- Pb3(BO3)2 (space group C2/m), (001) surface: band alignment (HSE06, as a correction to r2SCAN+rVV10) limiting barrier from CdTe by HSE06 -0.05 eV, barrier for electrons from CdTe by HSE06 at the most stable face 2.2 eV, barrier for holes from CdTe by HSE06 at the most stable face -0.05 eV